V_O + F near the interface of a-ZrO2 on a-Al2O3 (z = 0.1 Å into amorphous Al2O3, with z = 0 at interface 1) was studied in r2SCAN (remark: one site in one model; a metastable level in HSE06; the glass itself may hold the carrier; the same calculation in HSE06 missed its lab check), where its transition level above valence band of amorphous ZrO2 (0/-1) equals 3.71 eV.
missing O atom near the interface of amorphous ZrO2 with amorphous SiO2 (z = 0.6 Å into a-ZrO2 (z = 0 at interface 2), bonding neighbors: 1 Si, 2 Zr) was studied in r2SCAN (remark: one site in one model; one charge is only metastable; the defect moves or rebonds away from this site; a nearby site is lower; a lower state of another sort isn't counted; a lower structure may be missing; the same calculation in HSE06 missed its lab check), where its transition level above valence band of amorphous ZrO2 (+2/+1) equals 5.47 eV.